When B20 NiSi (P213) is calculated with LAK, the electronic density of states near the Fermi level (within about 0.2 eV) is 0.314 states/eV per atom.

When Nb4TaCN4 (Amm2, #38) (under 8 GPa pressure) is calculated with GGA-PBE, the electronic density of states near the Fermi level (within about 0.2 eV) is 0.322 states/eV per atom.

We ran GGA-PBE on PdCo3 (P-6m2, #187) and found that its electronic density of states near the Fermi level (within about 0.2 eV) is 1.034 states/eV per atom, its mean Fermi velocity ⟨vF⟩ is 2.868 10⁵ m/s, its DOS spin polarization near EF is -70.19 %, its maximum local spin moment is 1.781 μ_B, its Drude ħω_p (rms average over x, y and z) is 5.797 eV and its ωp (basal plane) is 6.029 eV.

We ran vdW-DF-cx on Be5Hf (P6/mmm) and found that its electronic density of states near the Fermi level (within about 0.2 eV) is 0.230 states/eV per atom.

We ran GGA-PBEsol on Ag2AuPd (Pmm2, #25) (under biaxial strain of -3% in the (001) plane, other dimensions fixed) (remark: doubtful: the k-mesh, or the interpolation on it, may be too coarse) and found that its electronic density of states near the Fermi level (within about 0.2 eV) is 0.290 states/eV per atom and its mean Fermi velocity ⟨vF⟩ is 9.580 10⁵ m/s.

We ran GGA-PBEsol on Pt3Cd3Sn2 (Pmm2) and found that its electronic density of states near the Fermi level (within about 0.2 eV) is 0.372 states/eV per atom.

When Mn2SeTe (P-6m2) (+1.6% biaxial strain in the (0001) plane) is calculated with rev-vdW-DF2 (remark: doubtful), the electronic density of states near the Fermi level (within about 0.2 eV) is 0.106 states/eV per atom.

When Ta2VMoP4 (Pm) (+2% uniaxial strain along [010]) is calculated with GGA-PBE, the electronic density of states near the Fermi level (within about 0.2 eV) is 0.410 states/eV per atom, the strain energy is 3.513 meV/atom and the σ (uniaxial, tension positive) is 3.593 GPa.

When tetragonal perovskite RuSrO3 (I4/mcm, #140) is calculated with LAK, the electronic density of states near the Fermi level (within about 0.2 eV) is 0.246 states/eV per atom, the DOS spin polarization near EF is -90.67 % and the maximum local spin moment is 1.401 μ_B. As measured, RuSrO3 (perovskite, Pnma) has an ordered moment of 1.4 μB (for Ru, neutron diffraction).

When CoMnTi2 (P4/mmm, #123) is calculated with GGA-PBE (remark: doubtful), the electronic density of states near the Fermi level (within about 0.2 eV) is 0.469 states/eV per atom and the DOS spin polarization near EF is 12.36 %.

When SbNbBi2Br2 (P-6m2) (on the lattice of SbNbBi2I2) is calculated with MS2, the electronic density of states near the Fermi level (within about 0.2 eV) is 0.705 states/eV per atom.

When Cu3Li (I4/mmm, #139) is calculated with GGA-PBEsol, the electronic density of states near the Fermi level (within about 0.2 eV) is 0.311 states/eV per atom and the mean Fermi velocity ⟨vF⟩ is 8.828 10⁵ m/s.

When ZrHf2N2 (R-3m, #166) is calculated with GGA-PBEsol, the electronic density of states near the Fermi level (within about 0.2 eV) is 0.377 states/eV per atom.

When ZnCu6 (R-3m, #166) is calculated with GGA-PBEsol, the electronic density of states near the Fermi level (within about 0.2 eV) is 0.281 states/eV per atom.

We ran RPBE on PdPtSi2 (P21/m, #11) and found that its electronic density of states near the Fermi level (within about 0.2 eV) is 0.268 states/eV per atom.

We ran DFT-LDA on MoWCSi (Pmm2, #25) (+0.5% biaxial strain parallel to (100)) and found that its electronic density of states near the Fermi level (within about 0.2 eV) is 0.471 states/eV per atom, its mean Fermi velocity ⟨vF⟩ is 3.980 10⁵ m/s, its strain energy is 0.444 meV/atom and its mean in-plane stress σ∥ (positive = tensile) is 1.521 GPa.

We ran GGA-PBEsol on Ni3Ag2 (R-3m, #166) (remark: doubtful) and found that its electronic density of states near the Fermi level (within about 0.2 eV) is 1.217 states/eV per atom and its maximum local spin moment is 0.662 μ_B.

When CuAu (P4/mmm, #123) (fixed NiCu cell) is calculated with GGA-PBE, the electronic density of states near the Fermi level (within about 0.2 eV) is 0.209 states/eV per atom and the mean Fermi velocity ⟨vF⟩ is 12.08 10⁵ m/s.

We ran GGA-PBEsol on Pd3IrPt2Ge3 (Pm) (-3% biaxial strain in the (010) plane) and found that its electronic density of states near the Fermi level (within about 0.2 eV) is 0.302 states/eV per atom and its mean in-plane stress σ∥ (positive = tensile) is -6.674 GPa.

When WTiN2 (P-6m2, #187) (fixed HfWN2 cell) is calculated with GGA-PBEsol, the electronic density of states near the Fermi level (within about 0.2 eV) is 0.386 states/eV per atom and the mean Fermi velocity ⟨vF⟩ is 2.059 10⁵ m/s.

When Cu5Ni4Co (P-6m2, #187) is calculated with GGA-PBE (remark: doubtful), the electronic density of states near the Fermi level (within about 0.2 eV) is 1.142 states/eV per atom.

When Co5NbTa2Ti2 (P4/mmm, #123) (+3% biaxial strain parallel to (110)) is calculated with WC, the electronic density of states near the Fermi level (within about 0.2 eV) is 1.076 states/eV per atom.

When NiAs-type CrTe (P63/mmc) is calculated with r²SCAN (remark: not the ground state), the electronic density of states near the Fermi level (within about 0.2 eV) is 1.171 states/eV per atom, the mean Fermi velocity ⟨vF⟩ is 3.044 10⁵ m/s and the maximum local spin moment is 3.651 μ_B. When it is measured, the ordered moment is 2.45 μB (NiAs type, for Cr).

We ran GGA-PBEsol on VNb3C2N2 (P3m1, #156) and found that its electronic density of states near the Fermi level (within about 0.2 eV) is 0.576 states/eV per atom.